Relaxed structures from a DFT study of the reaction AsH2C(CH3)3(g) → AsH2* + C(CH3)3* (dissociative adsorption; AsH2 goes to the Ga atom and C(CH3)3 to the Sb atom) at two bonded surface atoms (bare Ga and bare Sb) on clean GaSb(110)

They can include metastable forms and reference structures, such as a clean host or a free molecule. Learned potentials proposed many of the starting structures, and made any amorphous part.

A slab (Ga30H12Sb30), relaxed in r2SCAN+rVV10 with the first 24 atoms held:
72
Lattice="12.9505 0 0 0 12.2098 0 0 0 30" pbc="T T F"
H 2.158 3.586 6
H 6.475 3.586 6
H 10.792 3.586 6
H 2.158 9.691 6
H 6.475 9.691 6
H 10.792 9.691 6
H 0 0.906 6.122
H 4.317 0.906 6.122
H 8.634 0.906 6.122
H 0 7.011 6.122
H 4.317 7.011 6.122
H 8.634 7.011 6.122
Ga 0 0 7.404
Ga 4.317 0 7.404
Ga 8.634 0 7.404
Sb 2.158 4.579 7.404
Sb 6.475 4.579 7.404
Sb 10.792 4.579 7.404
Ga 0 6.105 7.404
Ga 4.317 6.105 7.404
Ga 8.634 6.105 7.404
Sb 2.158 10.684 7.404
Sb 6.475 10.684 7.404
Sb 10.792 10.684 7.404
Ga 2.159 2.972 9.519
Ga 6.475 2.973 9.519
Ga 10.792 2.972 9.518
Ga 2.159 9.077 9.518
Ga 6.474 9.078 9.519
Ga 10.792 9.077 9.519
Sb 0.001 1.447 9.574
Sb 4.317 1.447 9.574
Sb 8.634 1.448 9.573
Sb 0 7.553 9.574
Sb 4.317 7.552 9.574
Sb 8.633 7.552 9.574
Sb 2.158 4.478 11.708
Sb 6.475 4.478 11.708
Sb 10.793 4.477 11.707
Ga 0 6.011 11.701
Ga 4.317 6.012 11.703
Ga 8.635 6.01 11.701
Sb 2.159 10.582 11.708
Sb 6.476 10.584 11.708
Sb 10.792 10.583 11.708
Ga 0.001 12.116 11.702
Ga 4.317 12.116 11.703
Ga 8.635 12.117 11.701
Sb 0 1.461 13.848
Sb 4.316 1.462 13.848
Sb 8.633 1.461 13.848
Sb -0.001 7.566 13.847
Sb 4.317 7.567 13.848
Sb 8.633 7.566 13.847
Ga 2.157 3.003 13.935
Ga 6.475 3.002 13.933
Ga 10.791 3.001 13.933
Ga 2.157 9.106 13.932
Ga 6.475 9.107 13.932
Ga 10.79 9.106 13.933
Ga 0.002 5.566 15.528
Ga 4.318 5.565 15.528
Ga 8.636 5.566 15.528
Ga 0.001 11.671 15.528
Ga 4.318 11.671 15.528
Ga 8.635 11.67 15.529
Sb 2.159 4.275 16.284
Sb 6.477 4.275 16.282
Sb 10.793 4.274 16.282
Sb 2.159 10.379 16.283
Sb 6.476 10.379 16.282
Sb 10.793 10.379 16.283

A slab (AsC4Ga30H23Sb30), relaxed in r2SCAN+rVV10 with the first 24 atoms held:
88
Lattice="12.9505 0 0 0 12.2098 0 0 0 30" pbc="T T F"
H 2.158 3.586 6
H 6.475 3.586 6
H 10.792 3.586 6
H 2.158 9.691 6
H 6.475 9.691 6
H 10.792 9.691 6
H 0 0.906 6.122
H 4.317 0.906 6.122
H 8.634 0.906 6.122
H 0 7.011 6.122
H 4.317 7.011 6.122
H 8.634 7.011 6.122
Ga 0 0 7.404
Ga 4.317 0 7.404
Ga 8.634 0 7.404
Sb 2.158 4.579 7.404
Sb 6.475 4.579 7.404
Sb 10.792 4.579 7.404
Ga 0 6.105 7.404
Ga 4.317 6.105 7.404
Ga 8.634 6.105 7.404
Sb 2.158 10.684 7.404
Sb 6.475 10.684 7.404
Sb 10.792 10.684 7.404
Ga 2.158 2.975 9.522
Ga 6.476 2.974 9.519
Ga 10.792 2.973 9.519
Ga 2.163 9.076 9.516
Ga 6.47 9.076 9.518
Ga 10.792 9.073 9.515
Sb 0 1.447 9.573
Sb 4.317 1.448 9.574
Sb 8.634 1.446 9.573
Sb 4.316 7.547 9.578
Sb 0.002 7.554 9.574
Sb 8.632 7.554 9.574
Sb 2.158 4.483 11.71
Sb 6.474 4.485 11.703
Sb 10.793 4.489 11.704
Ga 0.003 6.019 11.707
Ga 4.316 6.016 11.713
Ga 8.631 6.018 11.706
Sb 2.161 10.578 11.707
Sb 6.472 10.577 11.712
Sb 10.793 10.572 11.708
Ga -0.001 12.106 11.695
Ga 4.316 12.116 11.702
Ga 8.635 12.105 11.694
Sb 4.314 1.482 13.833
Sb 8.632 1.473 13.82
Sb 12.949 1.469 13.824
Ga 2.149 3.014 13.938
Ga 6.477 3.015 13.924
Ga 10.791 3.003 13.915
Sb 4.316 7.527 13.869
Sb 0.008 7.561 13.867
Sb 8.627 7.563 13.865
Ga 2.179 9.092 13.926
Ga 6.454 9.092 13.934
Ga 10.792 9.094 13.934
Ga 0.014 5.551 15.546
Ga 8.636 5.552 15.538
Ga 4.315 11.699 15.513
Ga 8.659 11.702 15.507
Ga 12.93 11.693 15.507
Ga 4.319 5.728 15.797
Sb 2.165 4.25 16.281
Sb 6.479 4.252 16.264
Sb 10.797 4.26 16.274
Sb 2.145 10.419 16.255
Sb 6.492 10.43 16.256
Sb 10.791 10.387 16.281
H 4.493 8.694 17.713
As 4.172 7.232 17.889
H 2.759 7.373 18.395
H 6.982 6.3 18.574
H 6.871 8.025 18.966
H 5.124 4.703 19.267
C 6.628 7.019 19.316
C 5.137 6.858 19.592
C 4.8 5.432 20.012
H 3.729 5.3 20.18
H 7.184 6.841 20.242
H 4.883 8.893 20.326
C 4.667 7.868 20.632
H 3.596 7.783 20.827
H 5.316 5.204 20.95
H 5.194 7.681 21.574

A slab (AsC4Ga30H23Sb30), relaxed in r2SCAN+rVV10 with the first 24 atoms held:
88
Lattice="12.9505 0 0 0 12.2098 0 0 0 30" pbc="T T F"
H 2.158 3.586 6
H 6.475 3.586 6
H 10.792 3.586 6
H 2.158 9.691 6
H 6.475 9.691 6
H 10.792 9.691 6
H 0 0.906 6.122
H 4.317 0.906 6.122
H 8.634 0.906 6.122
H 0 7.011 6.122
H 4.317 7.011 6.122
H 8.634 7.011 6.122
Ga 0 0 7.404
Ga 4.317 0 7.404
Ga 8.634 0 7.404
Sb 2.158 4.579 7.404
Sb 6.475 4.579 7.404
Sb 10.792 4.579 7.404
Ga 0 6.105 7.404
Ga 4.317 6.105 7.404
Ga 8.634 6.105 7.404
Sb 2.158 10.684 7.404
Sb 6.475 10.684 7.404
Sb 10.792 10.684 7.404
Ga 2.161 2.969 9.511
Ga 6.473 2.974 9.519
Ga 10.791 2.971 9.518
Ga 2.169 9.078 9.519
Ga 6.47 9.076 9.518
Ga 10.788 9.074 9.515
Sb 0.001 1.447 9.57
Sb 4.318 1.444 9.579
Sb 8.631 1.45 9.571
Sb 4.317 7.542 9.587
Sb 0.005 7.557 9.572
Sb 8.631 7.551 9.574
Sb 2.167 4.48 11.694
Sb 6.474 4.478 11.705
Sb 10.789 4.485 11.704
Ga 0.001 6.005 11.692
Ga 4.328 6.017 11.733
Ga 8.627 6.016 11.708
Sb 2.163 10.572 11.717
Sb 6.478 10.582 11.707
Sb 10.78 10.59 11.695
Ga -0.001 12.101 11.685
Ga 4.32 12.112 11.711
Ga 8.627 12.13 11.704
Sb 12.935 1.44 13.825
Sb 8.62 1.486 13.844
Sb 12.947 7.592 13.818
Sb 4.353 1.456 13.866
Ga 2.164 2.932 13.857
Ga 10.792 3.003 13.919
Sb 4.334 7.497 13.903
Sb 8.621 7.577 13.85
Ga 2.215 9.074 13.933
Ga 6.44 9.101 13.926
Ga 10.777 9.118 13.915
Ga 6.478 3.063 13.962
Ga 8.591 5.589 15.543
Ga 12.792 5.643 15.53
Ga 4.333 11.647 15.534
Ga 12.947 11.638 15.494
Ga 8.636 11.686 15.507
Sb 2.207 4.566 15.953
Ga 4.479 6.038 16.114
Sb 6.474 4.292 16.307
Sb 10.732 4.267 16.293
Sb 2.159 10.365 16.268
Sb 6.502 10.377 16.282
Sb 10.784 10.379 16.273
H 1.616 1.472 16.769
H 0.147 2.379 17.188
C 1.153 2.112 17.524
H 3.907 2.315 17.451
C 2.01 3.334 17.809
As 4.331 7.44 18.132
C 3.41 2.907 18.225
H 2.821 7.301 18.227
H 1.051 1.519 18.443
H 4.048 3.763 18.456
H 0.357 4.51 18.606
C 1.371 4.209 18.879
H 4.544 6.223 19.027
H 3.345 2.287 19.127
H 1.96 5.106 19.078
H 1.305 3.638 19.814

A slab (AsC4Ga30H23Sb30), relaxed in r2SCAN+rVV10 with the first 24 atoms held:
88
Lattice="12.9505 0 0 0 12.2098 0 0 0 30" pbc="T T F"
H 2.158 3.586 6
H 6.475 3.586 6
H 10.792 3.586 6
H 2.158 9.691 6
H 6.475 9.691 6
H 10.792 9.691 6
H 0 0.906 6.122
H 4.317 0.906 6.122
H 8.634 0.906 6.122
H 0 7.011 6.122
H 4.317 7.011 6.122
H 8.634 7.011 6.122
Ga 0 0 7.404
Ga 4.317 0 7.404
Ga 8.634 0 7.404
Sb 2.158 4.579 7.404
Sb 6.475 4.579 7.404
Sb 10.792 4.579 7.404
Ga 0 6.105 7.404
Ga 4.317 6.105 7.404
Ga 8.634 6.105 7.404
Sb 2.158 10.684 7.404
Sb 6.475 10.684 7.404
Sb 10.792 10.684 7.404
Ga 2.158 2.975 9.522
Ga 6.475 2.974 9.519
Ga 10.792 2.974 9.521
Ga 2.162 9.075 9.516
Ga 6.471 9.076 9.518
Ga 10.792 9.074 9.516
Sb 0 1.447 9.574
Sb 4.316 1.448 9.574
Sb 8.634 1.446 9.574
Sb 4.316 7.547 9.578
Sb 0.002 7.553 9.575
Sb 8.632 7.554 9.575
Sb 2.158 4.482 11.711
Sb 6.474 4.485 11.702
Sb 10.792 4.491 11.704
Ga 0.004 6.019 11.709
Ga 4.316 6.016 11.712
Ga 8.63 6.019 11.707
Sb 2.161 10.578 11.707
Sb 6.471 10.577 11.712
Sb 10.792 10.572 11.708
Ga 4.316 12.116 11.701
Ga 8.634 12.104 11.695
Ga 12.948 12.106 11.694
Sb 4.313 1.481 13.832
Sb 8.632 1.473 13.82
Sb 12.948 1.468 13.824
Ga 2.148 3.013 13.937
Ga 6.476 3.014 13.921
Ga 10.792 3.004 13.914
Sb 4.315 7.527 13.87
Sb 0.008 7.56 13.868
Sb 8.626 7.562 13.866
Ga 2.179 9.093 13.927
Ga 6.452 9.091 13.933
Ga 10.793 9.095 13.933
Ga 8.633 5.549 15.539
Ga 0.013 5.551 15.548
Ga 4.314 11.7 15.514
Ga 8.658 11.703 15.507
Ga 12.93 11.693 15.508
Ga 4.316 5.727 15.799
Sb 2.163 4.248 16.282
Sb 6.476 4.249 16.261
Sb 10.796 4.26 16.276
Sb 2.146 10.418 16.256
Sb 6.492 10.432 16.256
Sb 10.79 10.388 16.281
H 4.501 8.694 17.71
As 4.178 7.234 17.891
H 2.769 7.378 18.407
H 6.987 6.281 18.562
H 6.89 8.011 18.935
H 5.122 4.705 19.27
C 6.644 7.011 19.299
C 5.154 6.861 19.587
C 4.812 5.439 20.017
H 3.742 5.317 20.198
H 7.206 6.84 20.223
H 4.924 8.901 20.315
C 4.702 7.879 20.628
H 3.633 7.804 20.832
H 5.337 5.21 20.949
H 5.237 7.693 21.565

A slab (AsC4Ga30H23Sb30), relaxed in r2SCAN+rVV10 with the first 24 atoms held:
88
Lattice="12.9505 0 0 0 12.2098 0 0 0 30" pbc="T T F"
H 2.158 3.586 6
H 6.475 3.586 6
H 10.792 3.586 6
H 2.158 9.691 6
H 6.475 9.691 6
H 10.792 9.691 6
H 0 0.906 6.122
H 4.317 0.906 6.122
H 8.634 0.906 6.122
H 0 7.011 6.122
H 4.317 7.011 6.122
H 8.634 7.011 6.122
Ga 0 0 7.404
Ga 4.317 0 7.404
Ga 8.634 0 7.404
Sb 2.158 4.579 7.404
Sb 6.475 4.579 7.404
Sb 10.792 4.579 7.404
Ga 0 6.105 7.404
Ga 4.317 6.105 7.404
Ga 8.634 6.105 7.404
Sb 2.158 10.684 7.404
Sb 6.475 10.684 7.404
Sb 10.792 10.684 7.404
Ga 2.158 2.973 9.516
Ga 6.474 2.976 9.523
Ga 10.793 2.974 9.52
Ga 2.164 9.076 9.518
Ga 6.471 9.073 9.512
Ga 10.789 9.074 9.515
Sb 0 1.446 9.574
Sb 4.316 1.449 9.573
Sb 8.633 1.449 9.573
Sb 4.317 7.544 9.585
Sb 0.001 7.557 9.573
Sb 8.632 7.55 9.576
Sb 2.158 4.487 11.695
Sb 6.474 4.483 11.713
Sb 10.797 4.486 11.706
Ga 0.003 6.021 11.704
Ga 4.318 6.018 11.73
Ga 8.634 6.013 11.708
Sb 2.16 10.58 11.709
Sb 6.471 10.579 11.697
Sb 10.786 10.572 11.707
Ga 4.317 12.118 11.701
Ga 8.632 12.11 11.696
Ga 12.944 12.103 11.694
Sb 0 1.452 13.831
Sb 4.316 1.484 13.831
Sb 8.633 1.478 13.824
Ga 2.145 3.004 13.9
Ga 6.478 3.022 13.944
Ga 10.798 3 13.92
Sb 4.312 7.54 13.888
Sb 0.006 7.562 13.864
Sb 8.626 7.559 13.862
Ga 2.174 9.099 13.931
Ga 6.459 9.092 13.908
Ga 10.791 9.094 13.931
Ga 12.943 5.548 15.534
Ga 8.617 5.557 15.548
Ga 0.006 11.676 15.525
Ga 4.32 11.699 15.506
Ga 8.67 11.695 15.495
Ga 4.299 5.722 15.788
Sb 2.137 4.228 16.246
Sb 6.499 10.424 16.222
Sb 6.464 4.265 16.29
Sb 10.781 4.263 16.277
Sb 2.174 10.395 16.275
Sb 10.799 10.382 16.28
As 3.999 6.703 18.205
H 6.781 7.91 18.262
H 2.612 7.209 18.52
H 4.818 9.581 18.579
H 3.857 5.378 18.912
H 6.829 6.426 19.235
C 6.548 7.483 19.239
C 5.078 7.672 19.598
C 4.673 9.139 19.565
H 3.628 9.274 19.854
H 7.169 7.992 19.982
H 5.297 9.699 20.27
H 5.063 6.01 21.008
C 4.763 7.058 20.956
H 3.701 7.127 21.198
H 5.317 7.605 21.727
